formula & space group & system & functional & remark & result \\
\hline
In2Al3BN6 & Cm & on the lattice of Ga2Al3BN6 & GGA-PBEsol & doubtful & hole effective mass (harmonic mean over directions) 1.219 m_e \\
tetragonal Hf$_4$N$_3$ & I4/mmm, #139 & +1% (001) biaxial strain & rev-vdW-DF2 & - & near-Fermi-level density of states (DOS, window half-width ≈ 0.2 eV) 0.464 states/eV per atom \\
tetragonal SnWO$_5$ & I4mm, #107 & - & GGA-PBEsol & doubtful & hole effective mass (harmonic mean over directions) 1.534 m_e \\
AgGaTe2 & I-42d & - & PET-OMAD-S (machine-learned potential) & without LO-TO splitting & maximum zone-center phonon frequency (no LO-TO splitting) 199 cm^-1 \\